Q: What does AM05 give for rhombohedral Ga2AlB2P5 in R3m, #160 (remark: doubtful: it includes the strain energy of another functional's geometry)?
A: The formation enthalpy is -0.19 eV per atom.

Task: estimate the CHGNet 0.3.0 (machine-learned potential) result for the (010) surface of Ga4AlPAs4 in Cm (7.9 Å film).
Answer: surface energy σ 0.30 J m⁻²